First-principles data

## La4Ir6O19 [I23, no. 197]
r2SCAN meta-GGA results
effective valence band density of states (300 K): 7.8e+19 cm⁻³
splitting between the top valence band and the next same-spin band: 0.03 eV
depth of the opposite-spin valence-band top below the VBM: 0.05 eV

## C22H42Si2 [P-1, no. 2]
r2SCAN+rVV10 results
band-gap shift per unit pressure: -159 meV/GPa
calculated volume deformation potential of the band gap a_V: 1.51 eV
calculated rate of change of the minimum vertical gap with the natural logarithm of volume: 1.51 eV
bulk modulus: 9.5 GPa

## Pd8P2Te [C2/m, no. 12]
r2SCAN meta-GGA results
n(Pd 4d) per atom summed over filled states: 9.2
barycentre of the filled part of the Pd 4d band referenced to the Fermi energy: -3.23 eV
n(P 3p) per atom summed over filled states: 3.4
barycentre of the filled part of the P 3p band referenced to the Fermi energy: -5.54 eV
n(Te 5s) per atom summed over filled states: 1.8
barycentre of the filled part of the Te 5s band referenced to the Fermi energy: -12.51 eV

## Rb2LiTaSe4 [Fddd, no. 70]
r2SCAN+rVV10 results
energy above hull (E_hull): 0.0 meV/atom
atomisation energy per atom: 4.11 eV/atom
D_calc: 4.42 g/cm3
ΔH_f (incl. SOC): -1.305 eV/atom

## C19H14N2O4 [P-1, no. 2]
r2SCAN+rVV10 results
electron band mass: 2.20 m₀

## NiInTiS3 [P21/m, no. 11]
r2SCAN meta-GGA results
average atomic basin volume of nickel from Bader analysis: 11.2 Å^3
average atomic basin volume of indium from Bader analysis: 25.3 Å^3
average atomic basin volume of titanium from Bader analysis: 9.1 Å^3
average atomic basin volume of sulfur from Bader analysis: 23.8 Å^3

## CsPrCdSe3 [Cmcm, no. 63]
r2SCAN+rVV10 results
remark: 4f levels left out
energy above hull (E_hull): 0.0 meV/atom
D_calc: 5.26 g/cm3
observed: density 5.318 g/cm³ (orthorhombic, 153 K, calculated from X-ray cell)

## La2MoO5 [I4/m, no. 87]
r2SCAN+U results
average QTAIM charge of La: 2.20 e
average QTAIM charge of Mo: 1.99 e
average QTAIM charge of O: -1.28 e

## NbAuAl [P-6m2, no. 187]
r2SCAN meta-GGA results
bare intraband plasma frequency ħω_p: 3.03 eV
minimum unscreened ħω_p over polarizations: 2.91 eV
lowest-energy plasmon: 13.89 eV
solar absorptance of an opaque sample: 46 %
T_lum (film thickness 10 nm): 21 %
width of the hyperbolic frequency range: 0.00 eV

## Ti2Te [I4/mmm, no. 139]
r2SCAN meta-GGA results
density of states at the Fermi energy including spin-orbit interaction: 0.65 per eV per atom

## C3H7O5P [P21/c]
r2SCAN+rVV10 results
ΔE_f: -0.97 eV/atom

## C24H22FeN4O2 [P-1, no. 2]
r2SCAN+rVV10 shifted to the HSE06 gap results
RI (long-wavelength limit): 1.77
ε_inf: 3.12
refractive index at a wavelength of 589 nm: 1.80
double refraction at long wavelengths: 0.172
birefringence at 589 nm: 0.192
V-number: 33